Calculated properties

Ge$_{2}$S$_{3}$ (#62)
functional: r2SCAN+rVV10
net magnetization: 0.00 μB/atom

Cd$_{7}$(BO$_{3}$)$_{4}$ (#14)
functional: r2SCAN meta-GGA
net magnetization: 0.00 μB/atom

barium indium oxide (Ba$_{3}$In$_{2}$O$_{6}$) (#167)
functional: HSE06 hybrid DFT
net magnetization: 0.00 μB/atom

Zr13N15 (C2/m)
functional: r2SCAN meta-GGA
net magnetization: 0.00 μB/atom